Calculated properties

| compound | space group | method | volume per atom [Å³/atom] |
|---|---|---|---|
| AlGaGe₂Ta₈ | P422, tetragonal | HSE06 hybrid DFT | 16.8 |
| CdHgTe₄Zn₂ | P-4m2, tetragonal | r2SCAN meta-GGA | 31.8 |